First-principles data

Al6Sb4Te3 (R3), (11-23) surface | r2SCAN+rVV10 (remark: perhaps lowered by a distortion) | surface formation energy 0.7 J m-2
YI2 (I4/mmm), (101) surface plane | r2SCAN+rVV10 | surface formation energy 0.3 J m-2
InGe2P (Cm), (201) surface plane | r2SCAN+rVV10 (remark: may be polar) | surface formation energy 0.9 J m-2
Ba2PtIn2As3 (P-6m2), (10-11) surface | r2SCAN+rVV10 | surface formation energy 0.8 J m-2